DFT results

According to GGA-PBEsol, Sc₅AlN₆ (scandium aluminum nitride) [#187] has an average electron effective mass of 0.42 mₑ.
At the GGA-PBEsol level, ordered Hg₀.₅Zn₀.₅Se [#156] shows a lowest ω_opt(Γ) (< 0 if imaginary) of 30.17 cm-1.